Computed values

Task: estimate the B3PW91 result for Li2TiF6 (Fm-3m).
Answer: calculated minimum direct band gap 7.364 eV and 50th-percentile optical transition energy 11.61 eV